Compound & Space group & System & experiment & Method & Remark & Result \\
\hline
Rh$_{4}$Co$_{6}$NiRu & P$\bar{1}$ & - & - & HSE06 & - & net magnetization 1.57 Bohr magnetons per atom \\
PdCo3Ni3 & R3m & - & - & PBEsol+DMFT & - & calculated energy band gap 0.00 eV \\
NbMnRuGa & F-43m & - & - & MACE-MPA-0 (machine-learned potential) & - & G$_{Hill}$ 106.0 GPa; E$_{VRH}$ 272.9 GPa; elastic stiffness constant C$_{11}$ 315.9 GPa; elastic stiffness constant C$_{12}$ 163.5 GPa; elastic stiffness constant C$_{44}$ 132.2 GPa; Poisson's ratio ν$_{H}$ in the Hill approximation 0.288 \\
Mn$_{4}$GaZn & Cmmm & - & - & SevenNet-l3i5 (machine-learned potential) & - & average volume per atom 12.1 Å³/atom \\
BaAgIn$_{6}$ & P4/mmm & - & - & HSE06 & - & D(E) averaged from about 0.2 eV below to about 0.2 eV above E$_{F}$ 0.226 states/eV per atom \\
CdCuTiSe$_{4}$ & I$\bar{4}$ & - & - & TM & - & D(E) averaged from about 0.2 eV below to about 0.2 eV above E$_{F}$ 0.704 states/eV per atom \\
Hf4NbWN6 & Amm2 & - & - & r²SCAN & - & Debye temperature from elastic constants 532.8 K \\
Ga$_{2}$B$_{3}$N$_{5}$ & Cm & +1.5% biaxial strain in the (010) plane & - & PET-MAD-S 1.6 (machine-learned potential) & - & strain energy E$_{s}$ 7.552 meV per atom; mean in-plane stress σ$_{∥}$ (positive = tensile) 10.19 GPa \\
CI$_{4}$ (carbon tetraiodide) & I$\bar{4}$2m & +0.8% uniaxial strain along [110] & - & HSE06+D3 & - & average volume per atom 40.9 Å³/atom \\
NiCu$_{4}$Ag$_{4}$ & I4/mmm & - & - & PBEsol & - & average volume per atom 13.6 Å³/atom \\
MgTaRuAu & F$\bar{4}$3m & - & - & HSE06 & - & average volume per atom 16.2 Å³/atom \\
Mg$_{5}$NiIn & P4/mmm & -1.5% biaxial strain in the (001) plane & - & r²SCAN & - & strain perpendicular to the (001) plane 2.279 % \\
Zr4NiPt3Ge4 & Pm & -3% uniaxial strain along [010] & - & PET-OMAD-S (machine-learned potential) & - & strain energy E$_{s}$ 6.957 meV per atom; uniaxial stress (+ tensile, − compressive) -4.533 GPa \\
Pd3CuO & Pm-3m & - & - & BEEF-vdW & without LO-TO splitting & maximum zone-center phonon frequency (no LO-TO splitting) 512 cm^-1 \\
BaCuN & C2/c & - & - & PBEsol+D3(BJ) & doubtful: it includes the strain energy of another functional's geometry & formation energy -0.40 eV per atom \\
Co3Cu2Ni & C2/m & on the lattice of Co3Cu2Al & - & PBEsol & - & spin polarization near E$_{F}$ -67.84 %; maximum local spin moment 1.676 μB \\
Pd$_{3}$C & P6$_{3}$22 & - & - & LDA & - & formation energy 0.17 eV per atom \\
ordered InTe$_{0.5}$Se$_{0.5}$ & P3m1 & P3m1 order with 0% unlike pairs & - & rev-vdW-DF2 & - & average volume per atom 32.9 Å³/atom \\
CsCl-type RuSi & Pm-3m & - & - & r²SCAN & - & D(E) averaged from about 0.2 eV below to about 0.2 eV above E$_{F}$ 0.111 states/eV per atom; ΔE relative to P4/nmm -162.9 meV per atom \\
SiHBr$_{3}$ & P6$_{3}$ & at 4 GPa & - & PET-OMAD-S+D3(BJ) (machine-learned potential) & - & average volume per atom 21.5 Å³/atom \\
Ca$_{5}$Mg & C2/m & - & - & HSE06 & doubtful: it relaxed to a cell whose proportions differ from the given one's by over 8% & formation energy 0.00 eV per atom \\
C54-titanium disilicide & - & +0.75% shear strain between [100] and [001] & unstrained TiSi2 (face-centred orthorhombic, Fddd): band gap 0 eV (a metal, no gap) & HSE06 & - & calculated energy band gap 0.00 eV \\
LiCu2TaSeS3 & C2 & - & - & r²SCAN & - & average volume per atom 23.3 Å³/atom \\
MoPt$_{2}$ & Immm & +2% biaxial strain in the (010) plane & - & HSE06 & - & calculated energy band gap 0.00 eV \\